formula & symmetry & system & functional & remark & result \\
\hline
orthorhombic I₃In₂Na & Immm, no. 71 & - & PET-OMat-S (machine-learned potential) & - & cell volume per atom 40.9 Å^3/atom \\
orthorhombic O₇Sc₃V & C222₁, no. 20 & Zr_V defect, on 1 of 4 sublattice sites & HSE06 & - & computed largest energy gap near the Fermi level 2.951 eV; computed energy of the lowest unoccupied state relative to the highest occupied state 0.000 eV \\
rhombohedral AgPd₂RhSc₄ & R3̄m, no. 166 & (101̄0) face, slab thickness = 4.0 Å & r2SCAN+D3(BJ) & - & work function Φ 3.20 eV \\
trigonal Bi₂SnZr₆ & P31m, no. 157 & neutral Bi_Zr defect (4-fold site), relative to the pure elements, supercell of 27 atoms & PBEsol & - & formation energy 2.15 eV \\
Ti3Ta2NbGeSi2 & Amm2 & - & PET-MAD-S 1.6 (machine-learned potential) & - & transverse sound velocity v_t of the polycrystalline aggregate 3.234 km s⁻¹; Debye temperature Θ_D from the average sound velocity 426.1 K \\
orthorhombic AuIn₈Y₂ & Cmmm, no. 65 & neutral Y_In defect (site 3 of 3), relative to the pure elements, supercell of 33 atoms & HSE06 & doubtful: it includes the strain energy of another functional's geometry & formation energy -0.39 eV \\
LaMnSbO6 & P312 & - & HISS & - & computed bandgap 4.87 eV \\
rhombohedral GaLa₂Te & R3̄m, no. 166 & (112̄0) face, slab thickness = 8.6 Å & HSE06 & - & work function Φ 2.51 eV \\